{"formula": "Ca6S5", "sg": "C2/m", "xc": "DFT (r2SCAN)", "remark": "doubtful", "hole effective mass mh* harmonically averaged over directions [m0]": 2.201}